Calculated properties

When Pt3Sn2(110) surface in Pnma (8.9 Å thick layer) is calculated with r²SCAN, the D(E) averaged from about 0.2 eV below to about 0.2 eV above EF is 0.491 states/eV per atom.

When MgSc3Ni2 in P4/mmm is calculated with TASK, the D(E) averaged from about 0.2 eV below to about 0.2 eV above EF is 0.594 states/eV per atom.